Calculated properties

an O vacancy near the interface of amorphous La2O3 on amorphous HfO2, 2.2 Å into the amorphous HfO2 from interface 2, at a site bonded to 4 Hf / r²SCAN (remark: one site in one model; shallow levels aren't counted; the defect moves or rebonds away from this site; a lower structure may be missing) / stable charge state at the VBM of amorphous La$_2$O$_3$: 2 e / charge state of lowest formation energy at the conduction band minimum of amorphous La$_2$O$_3$: -2 e
free-standing (100) slab of polar orthorhombic (Pca21) ZrO$_2$ with 6 cation layers, polar axis: c, supercell: 1×2 (51 Å²), surfaces: bare, defects per supercell: 2 Nd_Zr + 1 V_O, dopant position: second cation layer / r2SCAN+rVV10 (remark: this method missed its lab check; the doped film is only metastable with the dopants in the middle) / Nd segregation energy relative to the central layer of the film, negative for favorable segregation: -0.065 eV per Nd
amorphous Ga2O3, O atom (neighbours Ga at 1.81 Å (which has 4 O), Ga at 1.84 Å (4 O), Ga at 2.03 Å (5 O)), defect-free, quenched sample 7 / r2SCAN ΔSCF (remark: not checked against measurements; a learned potential made the glass) / core-electron binding energy shift ΔCEBE of O 1s from the O mean in the defect-free film: 0.47 eV
reaction Rh(MeCp)(chd)* → Rh(chd)* + (MeCp)* on Rh(100), chd: 1,3-cyclohexadiene / optB88-vdW//rev-vdW-DF2 (remark: this method puts whole depositions too far uphill; an adsorbed state has a lower form, perhaps behind a barrier) / reaction energy relative to isolated adsorbed species, without coadsorbate interactions: -2.90 eV
monoclinic ZrO$_2$($\bar{1}$11) hydroxylated to 4.5 bridged OH groups/nm², In atom (bonded to 3 C, and to O of the surface) of intact adsorbed InMe3, adsorbate coverage of 0.75 per nm² / r2SCAN ΔSCF on r2SCAN+rVV10 geometries (remark: not checked against measurements; a bond of the surface opens) / core-level shift (CLS) of In 3d5/2 relative to indium coordinated by 3 C in a free trimethylindium molecule: -2.00 eV / initial-state core-level binding-energy shift of In 3d5/2 relative to In bonded to 3 C in TMI gas: -0.74 eV / final-state part of the In 3d5/2 CLS vs. In bonded to 3 C in gas-phase trimethylindium: -1.26 eV
gas-phase EI fragmentation pathway FeCl(CO)$_3$ + e⁻ → Fe(CO)$_3$ + Cl⁺ + 2e⁻ / CCSD(T)//ωB97X-D3(BJ) (remark: not checked against measurements; some of this molecule's thresholds have a large triples correction; a ground state's spin is unsure; spin-contaminated) / thermodynamic threshold energy at 0 K: 16.50 eV
RuSi (ruthenium monosilicide) (Pm$\bar{3}$m, no. 221), vacancy-assisted La migration, Ru-substitutional, in a pair with V_Ru, rich limits at Δμ$_i$ = 0 or zero vacancy formation energy, whichever is reached first, without other compounds / RPBE on r2SCAN geometries (remark: the same calculation in r2SCAN missed its lab check; an upper bound; diffusion in real samples may be far faster) / activation energy of diffusion with equilibrium vacancies, Ru-rich: 3.16 eV / activation energy of diffusion with equilibrium vacancies, Si-rich: 2.69 eV
layered hexagonal (held flat) AlN with C on 2.08% of the anion sites and O on 2.08% of the anion sites, variable-cell relaxation to zero stress, Al$_{48}$CN$_{46}$O supercell / LDA (remark: not checked against measurements) / ΔE vs. wurtzite (B4): 173.1 meV per formula unit
(110) surface of ZnF$_2$ with one extra ZnF$_2$ unit, reaction Zn(PMe3)2* + 2 F* → ZnF2(PMe3)2(g) at the added Zn atom (originally bonded to 5 F), 1.65 nm² surface cell / r2SCAN+rVV10 (remark: not checked against measurements; a state may be metastable) / desorption energy of the volatile etch product: 3.55 eV
free-standing (100) slab of polar orthorhombic (Pca21) HfO$_2$ with 6 cation layers, c as the polar axis, 1 O removed from each side per 25 Å² cell, 2 Cl added for every O removed / one-shot HSE06 on r2SCAN+rVV10 orbitals and geometries (remark: not checked against measurements; the bare film is only metastable) / reaction energy ΔE$_r$ of the pristine film with HCl, releasing H$_2$O, per O replaced by 2 Cl (negative if favourable): -0.656 eV / ionization energy shift with respect to the bare film (referenced to the bulk band edge, average of both faces): 0.59 eV
Co (cobalt) (Fm$\bar{3}$m, no. 225), interstitial-interstitial C–H complex, 108-site cell, pair separation 4.98 Å, no common host neighbours, C with 6 and H with 6 Co neighbours / RPBE on rescaled r2SCAN geometries (remark: not checked against measurements) / pair binding energy (positive when binding is favorable): 0.008 eV
amorphous In-Ga oxide (In:Ga = 1:5), O atom (bonded to 1 In and 2 Ga; 2.60 Å from the defect) at interstitial H (charge -1; as H on metal; nearest metals Ga at 1.6 Å, Ga at 1.7 Å, Ga at 2.7 Å, Ga at 3.1 Å and Ga at 3.1 Å) / r²SCAN (remark: such values missed their lab check; a learned potential made the glass; usually not the lowest form at this charge) / nuclear quadrupole coupling constant C_Q of ¹⁷O: 5.61 MHz / η (EFG): 0.69